First-principles data

HSE06 on r2SCAN geometries predicts that a Zn atom (bonded to 5 O at 1.96 to 2.34 Å) in amorphous In-Zn-O with In:Zn = 1:2 (sample 2, generated by quenching, no defect introduced) (remark: such values missed their lab check; a learned potential made the glass) has a quadrupole coupling C_Q of ⁶⁷Zn of -18.7 MHz.
r²SCAN predicts that silver incorporated on the titanium sublattice in rutile titanium dioxide (#136) (net spin moment: 0 μB for charge +1, 1 μB for charge 0) (remark: the same atoms are lower as another defect; depends on the cell's size; such values missed their lab check) has a relaxation energy (charge +1, from the geometry of charge 0) of 0.60 eV, a Huang Rhys factor (charge +1, from the geometry of charge 0) of 9.4, an effective phonon energy (charge +1, along the +1/0 configuration coordinate) of 52 meV, a relaxation energy (charge 0, from the geometry of charge +1) of 0.72 eV, a Huang Rhys factor (charge 0, from the geometry of charge +1) of 11 and an effective phonon energy (charge 0, along the +1/0 configuration coordinate) of 55 meV.
r2SCAN ΔSCF on r2SCAN+rVV10 geometries predicts that a C atom (bonded to 2 C and N, and to Ru of the surface; C-C 1.42 to 1.44 Å, C-N 1.42 Å, C-surface Ru 2.35 Å) of intact adsorbed benzotriazole on pristine ruthenium (0001) substrate (coverage 0.99 × 10¹⁴ cm⁻²) (remark: its lab check passed, but had no case like this) has a core-level C 1s binding energy (from the Fermi level, calibrated to one measured line) of 285.51 eV.
ωB97M-V//ωB97X-D3(BJ) gives the gas-phase dissociative ionization e⁻ + GaH2I → GaHI⁺ + H + 2 e⁻ (remark: not checked against measurements) a thermochemical threshold energy at 0 K of 10.42 eV.
LAK with a full core hole on r2SCAN geometries gives an O atom (neighbours Ga at 1.83 Å (which has 4 O), In at 2.05 Å (5 O), In at 2.18 Å (6 O)) in InGaZnO4 (amorphous, low density, 5.24 g/cm³) (defect-free, melt-quenched sample 4, broadened by 1 eV, energy scale aligned to the experimental peak of ZnO) (remark: not checked against measurements; a learned potential made the glass) a peak cross-section of the O K-edge absorption (1st of 3 peaks) of 1.07 Mb, a peak cross-section of the O K-edge absorption (2nd of 3 peaks) of 0.74 Mb and a peak cross-section of the O K-edge absorption (3rd of 3 peaks) of 0.34 Mb.
PBEsol gives Ni-Al divacancy in NiAl (Pm-3m) (remark: the same calculation in r2SCAN missed its lab check on diffusion in compounds; its lowest form is 2 × Ni vacancy plus Ni on Al's site; a lower path may exist) a migration barrier of 1.53 eV, an activation energy of diffusion, formation plus migration (stoichiometric crystal at 300 °C) of 3.34 eV, a migration barrier counted from the lowest metastable state on its path of 1.43 eV and a saddle-point energy relative to the unreconstructed defect of 0.82 eV.
detailed balance with unit sticking on optB88-vdW//rev-vdW-DF2 gives SiH3N(CH3)2(ads) on W(110) (remark: the same calculation in rev-vdW-DF2 missed its lab check on binding energies) a log10 of the desorption rate constant in s⁻¹ (200 °C) of -13.6, a log10 of the desorption rate constant in s⁻¹ (300 °C) of -7.9 and a log10 of the desorption rate constant in s⁻¹ (400 °C) of -4.0.
PBEsol gives the band of the Si-H stretch of SiH bonded to three C (5 modes per cell) at the reacting site before the step Si-H* + HfCl4 → Si-HfCl3* + HCl on 4H-SiC(0001) with 1 ML of H atop the surface Si atoms (1.0 nm² supercell) a mean length of the stretching bonds of 1.505 Å.
optB86b-vdW gives 5-layer WSe2 with AbA BcB CaC AbA BcB stacking (bottom-up stacking notation, uppercase anions) (remark: not checked against measurements) a spacing between the facing atomic planes of layers 1 and 2 (from the bottom) of 3.197 Å, a spacing between the facing atomic planes of layers 2 and 3 (from the bottom) of 3.197 Å, a spacing between the facing atomic planes of layers 3 and 4 (from the bottom) of 3.197 Å and a spacing between the facing atomic planes of layers 4 and 5 (from the bottom) of 3.197 Å.
harmonic transition-state theory on r2SCAN+rVV10//rev-vdW-DF2 gives the reaction RhCp(CO)2* → Rh(CO)2* + (Cp)* on Rh(211) (remark: the same calculation in rev-vdW-DF2 missed its lab check on barriers; it probably has a faster way to split; no saddle was found on the path; the slab's lower magnetic state isn't used) a log10 of the backward rate constant in s⁻¹ (300 °C, per site at unit coverages) of 9.4 and a log10 of the reaction probability per collision from the gas (300 °C) of 0.0.
r2SCAN+rVV10 predicts that a surface Al atom (bonded to 6 Ru and 3 Al, and to Cl of the adsorbate; level with the adsorbate-free surface's top heavy atom; one of 2 alike) beside reacted GaCl3 (split into ClGa (on Ru) and 2 × Cl (on Al and Ru)) on clean RuAl(110) (coverage 1.00 × 10¹⁴ cm⁻²) (remark: other products may be lower) has a shortest bond length Al-Ru of 2.53 Å, a longest bond length Al-Ru of 2.68 Å, a shortest bond length Al-Al of 2.89 Å, a longest bond length Al-Al of 3.00 Å and a bond length Al-Cl (to the adsorbate) of 2.39 Å.
r²SCAN predicts that an O atom (of a hydroxyl; neighbours Zn at 2.02 Å (which has 4 O), In at 2.24 Å (5 O); H at 0.985 Å; 0.98 Å from the defect) at interstitial H (charge -1; as a hydroxyl; nearest metals Zn at 2.4 Å, Zn at 2.4 Å, Zn at 2.6 Å, In at 2.6 Å and In at 2.7 Å) in amorphous oxide with a metal composition of In:Ga:Zn = 3:1:2 (remark: not checked against measurements; a learned potential made the glass; it may ionize in a larger cell; metals trap two of the electrons, and in HSE06 such forms are almost never as stable as charge +1; without the cell's charged background, about 0.2 eV higher per unit of positive charge; with the core hole its sign may differ) has an initial-state O 1s binding-energy shift (relative to its element's mean in the defect-free film) of 0.48 eV and an initial-state O 1s binding-energy shift (relative to the same atom without the defect) of 0.59 eV.
optB88-vdW//r2SCAN+rVV10 predicts that the reaction N-[C2H6ClSi]* + MoCl5 → N-MoCl4* + [C2H6ClSi]Cl at a full inhibitor layer of dichlorodimethylsilane (bound by SiMe2Cl2 + H* → SiC2H6Cl* + HCl; 2.6 per nm²) on amorphous Si3N4 with 4.3 NH2 and 4.3 NH per nm² (1.16 nm² cell) (remark: not checked against measurements; from a constrained structure, not a true saddle; its edge-sharing tetrahedra may be unusually reactive; one patch of a glass that a learned potential made; the slab has a lower form) has a transition-state energy (relative to the separated reactants) of 2.95 eV.
r2SCAN+rVV10 predicts that Mo(NtBu)2(NMe2)2 adsorbed on Si0.5Ge0.5(100)-(2×1), with one H on each dimer atom (adsorbed as the whole molecule, 0.41 per square nanometre) (remark: one random arrangement of the alloy) has a net Bader charge on the adsorbate of -0.02 e and a vacuum level shift on adsorption of -0.10 eV.
r2SCAN+rVV10 gives indium-doped wurtzite AlN (8.33% of cation sites) ((0001) epitaxial film, +2% biaxial strain, alloy modeled by one Al44In4N48 SQS) (remark: not checked against measurements) a lattice constant a of 3.201 Å and a lattice constant c of 4.975 Å.
HSE06//r2SCAN+rVV10 predicts that the removal of one surface atom as MgBr2(g) on initially bare (100)-oriented MgO after a surface uptake of 5.7 × 10¹⁴ HBr/cm² (surface unit cell of 1.41 nm²) (remark: not checked against measurements; a rebuilt layer, which a real surface needn't reach; an upper bound) has a removal energy (at the easiest site found, with any ligands taken from the surface) of 2.05 eV.
r2SCAN+rVV10 predicts that a substrate-free ZrO2 film with a thickness of 8 cation layers, cut parallel to the (110) plane of the polar Pca21 crystal (biaxially strained by +3%, bare surfaces, polar axis [001]) (remark: this method missed its lab check) has a change from the bulk in the spacing between cation layers 1 and 2 (counted from the surface, mean of both faces) of -20.7 %, a change from the bulk in the spacing between cation layers 2 and 3 (counted from the surface, mean of both faces) of 10.0 %, a change from the bulk in the spacing between cation layers 3 and 4 (counted from the surface, mean of both faces) of -7.5 % and a change from the bulk in the spacing between cation layers 4 and 5 (counted from the surface, mean of both faces) of 4.8 %.
r2SCAN + one-dimensional multiphonon theory with HSE06 coupling predicts that technetium incorporated on the hafnium sublattice in monoclinic hafnia (#14) (net spin moment: 1 μB for charge -2, 0 μB for charge -3) (remark: one charge is never the lowest (negative U); a lower electronic state was found; the carrier changes its orbital on the way; one vibration describes it poorly; such values missed their lab check badly, and real capture can be far faster) has a direct multiphonon capture cross-section at 300 K (electron capture at charge -2) of 1.7e-23 cm².
ωB97X-D3(BJ) predicts that the reactant complex of the gas-phase reaction Si(OCH3)3(CH2CH2CH3) + SiF(OH)(OSiH3)2 → Si(OCH3)2(CH2CH2CH3)(OSiF(OSiH3)2) + CH3OH (singlet; second reactant: a molecular model of a silanol beside a fluoride; surface modeled: silica) has an entropy at 298 K and 1 bar relative to the separated reactants of -217.0 J/(mol K) and a total Hirshfeld charge on the first reactant's atoms of 0.17 e.
harmonic transition-state theory on optB88-vdW//rev-vdW-DF2 predicts that Al(C2H5)2* + TaBr5* → Al(C2H5)2Br* + TaBr4* on Al3Ta(110) (Al termination) (remark: the same calculation in rev-vdW-DF2 missed its lab check on barriers) has a log10 of the backward rate constant in s⁻¹ (300 °C, per site at unit coverages) of -0.8.
optB88-vdW//rev-vdW-DF2 gives the reaction Ta(CH3O)(NH)* → Ta(CH3O)* + NH* on N-terminated ε-TaN(10-11) (remark: the same calculation in rev-vdW-DF2 missed its lab check; the saddle has no imaginary mode on a rigid slab) an activation barrier from the adsorbed reactant of 0.74 eV.
rev-vdW-DF2//r2SCAN+rVV10 predicts that the reaction Si-H* + HfCp(OMe)3 → Si-OMe* + HfH(C5H5)(OMe)2 (HfCp(OMe)3 = (cyclopentadienyl)trimethoxohafnium) on H/Si(100)-(2×1) at one H per dimer atom (1.18 nm² surface unit cell) (remark: not checked against measurements) has a reaction energy (from the separated reactants to the adsorbed products) of -0.02 eV, a reaction energy (from the separated reactants to the separated products) of 0.65 eV and a desorption energy of the gaseous product of 0.67 eV.
r2SCAN-D4//ωB97X-D3(BJ) gives the splitting of a free MgHCl molecule into neutral MgH and Cl fragments (remark: not checked against measurements) a bond dissociation energy at 0 K of 4.82 eV.
HSE06 ΔSCF on r2SCAN+rVV10 geometries gives a surface N atom (bonded to 3 H and Ga; donating 3 H bonds to N; level with the surface's top heavy atom; one of 3 alike) of GaN(0001), with NH2 on three in four of the top Ga atoms and NH3 on the rest (remark: its lab check passed, but had no case like this; the slab has an unscreened polarization field; the slab's own field lowers the top's lines by roughly 0.2 eV against the substrate's) a core-level N 1s binding-energy shift (relative to the substrate's own line) of 2.80 eV.
r2SCAN ΔSCF on r2SCAN+rVV10 geometries gives a Cl atom (in BCl2; bonded to B, and to Al of the surface; one of 2 alike) of reacted BCl3 (split into BCl2 (on Al and O) and Cl (on Al)) on bare (0001) surface of α-Al2O3 (coverage 0.73 × 10¹⁴ cm⁻²) (remark: not checked against measurements; other products may be lower) a core-level Cl 2p3/2 binding-energy shift (relative to Cl bonded to B in gaseous BCl3) of -1.96 eV, an initial-state part of the Cl 2p3/2 shift (relative to Cl bonded to B in gaseous BCl3) of -0.62 eV and a final-state (screening) part of the Cl 2p3/2 shift (relative to Cl bonded to B in gaseous BCl3) of -1.34 eV.
transition-state theory on HSE06-D3(BJ)//r2SCAN+rVV10 gives 3-hexyne adsorbed on Cu2O(100) with 5.6 bridging OH per nm² (a model of copper's native oxide) (1.43 nm² cell) (remark: not checked against measurements) a Arrhenius activation energy of molecular desorption (250 °C) of 0.74 eV, a log10 of the rate constant of molecular desorption in s⁻¹ (150 °C) of 7.9, a log10 of the rate constant of molecular desorption in s⁻¹ (250 °C) of 9.7, a log10 of the rate constant of molecular desorption in s⁻¹ (350 °C) of 10.8 and a log10 of the rate constant of molecular desorption in s⁻¹ (450 °C) of 11.6.
HSE06-D3(BJ)//r2SCAN+rVV10 with a ωB97M-V cluster correction gives the etch step (*O)2SiF2 + CF2(g) → (*O)SiF2-CF2-*O (CF2 inserting into the Si-O back bond; once the site has reacted with 1 HF) on OH-functionalized amorphous SiO2 at 4.1 OH/nm² (site with one Si initially coordinated to two F (1.57, 1.58 Å) and two O (1.59, 1.61 Å), cleavage of its 1.61 Å bond, 1.45 nm² surface cell) (remark: r2SCAN+rVV10 missed its lab check on barriers; one patch of a glass that a learned potential made; one site of one small amorphous model; the surface is metastable, as it has a lower form) an activation barrier (from the adsorbed state) of 0.86 eV, a transition-state energy (relative to the separated reactants) of 0.51 eV and a reverse barrier of 1.23 eV.
scalar-relativistic LDA gives a pair of neutral K and Cu atoms in vacuum (pair energy minus the sum of the isolated-atom energies, lowest state found) (remark: not checked against measurements) an interaction energy (0.2 Å apart) of 10298.9 eV, an interaction energy (0.25 Å apart) of 6343.2 eV, an interaction energy (0.3 Å apart) of 4071.7 eV, an interaction energy (0.35 Å apart) of 2738.7 eV, an interaction energy (0.4 Å apart) of 1929.3 eV and an interaction energy (0.45 Å apart) of 1409.9 eV.
HSE06 gives silicon incorporated on the hafnium sublattice in HfZrO4 (HZO) (#7) (polar orthorhombic phase, Hf and Zr in alternate (001) planes, charge -1, spin 1/2, about C1 symmetry, nucleus: O with 2 Zr at 2.06 to 2.14 Å and 1 Hf at 2.09 Å, 2.8 Å from the atom with the most spin) a principal ¹⁷O hyperfine value (smallest in size) of -21.4 MHz, a principal ¹⁷O hyperfine value (middle in size) of -21.4 MHz, a principal ¹⁷O hyperfine value (largest in size) of -32.0 MHz and a core-polarization part of the isotropic ¹⁷O hyperfine coupling of 2.26 MHz.
r²SCAN predicts that body-centred cubic molybdenum (111) surface carrying one carbon adatom per surface cell (lateral cell area of 155 Å²) (remark: not checked against measurements) has a fraction of reflected electrons that keep their in-plane wavevector of 0.75 and a fraction of electrons reflected into another band of 0.46.
DLPNO-CCSD(T)/CBS//B3LYP-D4 plus ωB97M-V/SMD solvation gives the aqueous oxidation of the Si-H bond of Si(SiH3)2F-H (a cluster model of silicon) by HO2⁻ (3 further explicit waters, etchant at 1 mol/L, multistep oxidation) (remark: this method missed its lab check; no saddle was found, so a constrained structure stands in for it) a Gibbs energy of the first transition state relative to the separated reactants (Si-O forms, 25 °C) of 18.8 kJ/mol.
ωB97X-V gives the transition state of the gas-phase reaction MoOF4 + Si(OH)2(OSiH3)2 → MoO(OSi(OH)(OSiH3)2)F3 + HF (singlet path; second reactant: a molecular model of a geminal silanol; surface modeled: silica) a H-F distance (forming bond) of 1.20 Å and a H-F Mayer bond order (forming bond) of 0.43.